Simulation summary

B2GP-PLYP-D3(BJ)//ωB97X-D3(BJ) gives CH$_{3}$CF$_{3}$ → CF$_{3}$ + CH$_{3}$ (gas phase) (parent molecule: 1,1,1-trifluoroethane) (remark: not checked against measurements) a bond dissociation energy at 0 K of 4.26 eV.
ωB97M-V//ωB97X-D3(BJ) gives the dissociation of FeI$_{2}$(CO)$_{3}$ into FeI(CO)$_{3}$ and I in the gas phase (remark: not checked against measurements; a ground state's spin is unsure) a bond dissociation energy at 0 K of 1.62 eV.
r2SCAN-D4//ωB97X-D3(BJ) gives the gas-phase dissociation GaH(NMe2) → Ga(NMe2) + H (remark: not checked against measurements) a bond dissociation energy at 0 K of 1.45 eV.
B2GP-PLYP-D3(BJ)//ωB97X-D3(BJ) gives the gas-phase dissociation AlBr3(SMe2) → AlBr3 + Me2S (remark: not checked against measurements) a bond dissociation energy at 0 K of 1.31 eV.
ωB97M-V//ωB97X-D3(BJ) gives the gas-phase dissociation BH2(OMe) → BH(OMe) + H (remark: not checked against measurements) a bond dissociation energy at 0 K of 4.47 eV.
r2SCAN-D4//ωB97X-D3(BJ) gives the gas-phase dissociation ZrCl3(dmp) → ZrCl3 + dmp (dmp: 3-dimethylaminopropyl) (remark: not checked against measurements) a bond dissociation energy at 0 K of 3.51 eV.
ωB97M-V//ωB97X-D3(BJ) predicts that the gas-phase dissociation CoCp(C2H4) → Co(C2H4) + Cp (remark: not checked against measurements; a ground state's spin is unsure; spin-contaminated) has a bond dissociation energy at 0 K of 3.97 eV.
ωB97M-V//ωB97X-D3(BJ) predicts that the gas-phase dissociation Ag(N2) → Ag + N2 (remark: not checked against measurements) has a bond dissociation energy at 0 K of 0.00 eV.
ωB97M-V//ωB97X-D3(BJ) gives the gas-phase dissociation TiCp(OH) → TiCp + OH (remark: not checked against measurements; a ground state's spin is unsure) a bond dissociation energy at 0 K of 5.51 eV.
PBE0-D3(BJ)//ωB97X-D3(BJ) predicts that BH$_{3}$(AsH$_{3}$) → BH$_{3}$ + AsH$_{3}$ (gas phase) (remark: not checked against measurements) has a bond dissociation energy at 0 K of 0.82 eV.
CCSD(T)//ωB97X-D3(BJ) predicts that the dissociation of SnH$_{2}$I into SnH$_{2}$ and I in the gas phase (remark: not checked against measurements) has a bond dissociation energy at 0 K of 1.63 eV.
r2SCAN-D4//ωB97X-D3(BJ) gives the splitting of a free CH₂(SiCl₃)₂ molecule into neutral SiCl₃CHSiCl₃ and H fragments (parent molecule: bis(trichlorosilyl)methane) (remark: not checked against measurements) a bond dissociation energy at 0 K of 4.05 eV.
B2GP-PLYP-D3(BJ)//ωB97X-D3(BJ) predicts that the gas-phase dissociation AlMe2(nPr) → AlMe2 + nPr (remark: not checked against measurements) has a bond dissociation energy at 0 K of 3.25 eV.
CCSD(T)//ωB97X-D3(BJ) gives the gas-phase dissociation SiH2(SH) → SiH2 + SH (remark: not checked against measurements) a bond dissociation energy at 0 K of 2.80 eV.
B2GP-PLYP-D3(BJ)//ωB97X-D3(BJ) predicts that the gas-phase dissociation GeMeI → GeI + CH3 (remark: not checked against measurements) has a bond dissociation energy at 0 K of 2.58 eV.
PBE0-D3(BJ)//ωB97X-D3(BJ) gives the dissociation of SiHClBr into SiHBr and Cl in the gas phase (remark: not checked against measurements) a bond dissociation energy at 0 K of 3.50 eV.